Simulation summary

Task: estimate the HSE06 ΔSCF on r2SCAN geometries result for a Sb atom occupying a Ga lattice site (Sb_{Ga}) in cubic GaP (charge 0, atom: P with 3 Ga at 2.39 Å and 1 Sb at 2.61 Å, 2.6 Å from the defect) (remark: such values missed their lab check, which had only other elements; one k-point can split like atoms by about 0.3 eV).
Answer: binding-energy shift of the P 2p photoemission peak from its position in the defect-free material 0.35 eV

Task: estimate the r2SCAN ΔSCF result for a P atom occupying a S lattice site (P_{S}) in sphalerite (ZnS) (charge +3, atom: P with 2 S at 2.17 to 2.18 Å and 2 Zn at 2.35 to 2.47 Å, part of the defect) (remark: such values missed their lab check, which had only other elements).
Answer: P 2p XPS chemical shift vs. P on the S site (q = -1) 4.62 eV, initial-state P 2p binding-energy shift with respect to the P_S defect with charge -1 4.57 eV and core-hole screening contribution to the P 2p binding-energy shift with respect to substitutional P_S with charge -1 0.05 eV

Task: estimate the HSE06 ΔSCF on r2SCAN geometries result for a Mg–vacancy defect pair (Mg_{In}–Vac_{P}) in zinc-blende InP (space group F-43m) (charge 0, atom: P with 1 Mg at 2.45 Å and 3 In at 2.54 to 2.55 Å, 2.5 Å from the defect) (remark: such values missed their lab check, which had only other elements; one k-point can split like atoms by about 0.3 eV).
Answer: binding-energy shift of the P 2p photoemission peak from its position in the defect-free material -0.36 eV

Q: What does r2SCAN ΔSCF give for a P–Y defect pair (P_{Si}–Y_{Hf}) in HfSiO4 (space group I41/amd) (charge -2, atom: P with 3 O at 1.57 to 1.59 Å and 1 Si at 2.30 Å, part of the defect) (remark: such values missed their lab check, which had only other elements)?
A: The P 2p XPS chemical shift vs. P on the Si site (q = +1) is -3.16 eV, the initial-state P 2p binding-energy shift with respect to the P_Si defect with charge +1 is -2.86 eV and the core-hole screening contribution to the P 2p binding-energy shift with respect to substitutional P_Si with charge +1 is -0.30 eV.